First-principles data

With r2SCAN+rVV10, we obtain for a free-standing (101) slab of polar orthorhombic (Pca21) HfO2 with 16 cation layers (polar axis [001], no adsorbates, faces labeled by the initial (as-cut) polarization direction) (remark: not checked against measurements; the film left that phase as it relaxed, and what it became depends on the search; the phase may yet survive in DFT; a lower form may have been missed) an excess energy per surface area (mean of both faces, relative to the crystal) of 2.455 J/m², an energy relative to the bulk monoclinic (P21/c) phase of 393.4 meV per cation and a vacuum level at the polarization's positive face minus that at its negative face of -0.31 eV.
Calculations on an unsupported (100) nanosheet comprising 3 cationic layers of t-ZrO2 (P42/nmc) (hkl relative to a 3.6 Å × 3.6 Å × 5.2 Å cell, unpassivated) with PBEsol on r2SCAN+rVV10 geometries (remark: not checked against measurements; the film left that phase as it relaxed, and what it became depends on the search) yield an excess energy per surface area (mean of both faces, relative to the crystal) of 1.296 J/m², an energy relative to the bulk monoclinic (P21/c) phase of 1087.3 meV per cation and a magnitude of the difference between its faces' vacuum levels of 0.08 eV.
Calculations on a free-standing (011) slab of polar orthorhombic (Pca21) Hf0.5Zr0.5O2 with 8 cation layers (2 H2O adsorbed for every 37 Å² of each face, alternately stacked Hf and Zr planes, polar direction parallel to c) with r2SCAN+rVV10 (remark: not checked against measurements; includes the effect of the field from its faces' net charge; it may have no barrier to the lower form; only metastable) yield an excess energy per surface area (mean of both faces, relative to the crystal and free H2O at 0 K) of 0.517 J/m², an energy relative to the bulk monoclinic (P21/c) phase and free H2O at 0 K of 190.0 meV per cation and an energy above the lowest structure found for this film of 12 meV per cation.